First-principles data

crystal	symmetry	case	method	remark	principal ¹³C hyperfine coupling constant of smallest magnitude [MHz]	¹³C hyperfine principal value A_2 (intermediate in magnitude) [MHz]	largest-magnitude principal value of the ¹³C hyperfine tensor [MHz]	core spin-polarisation contribution to the ¹³C Fermi contact term [MHz]
C	Fd-3m	Al on C's site next to a vacancy of C, charge -1, spin 1, about D3d symmetry, nucleus: C with 4 C at 1.54 to 1.55 Å, 2.46 Å from the atom with the most spin, mean of 6 alike	HSE	-	3.91	3.94	7.20	-1.04
4H-SiC	P63mc	B on Si's site next to interstitial F, 4H polytype, charge -1, spin 1/2, on the quasi-cubic site of Si, about C1 symmetry, nucleus: C with 4 Si at 1.83 to 1.90 Å, 2.57 Å from the atom with the most spin	HSE	this charge is never the stable one	30.3	30.4	40.4	-2.34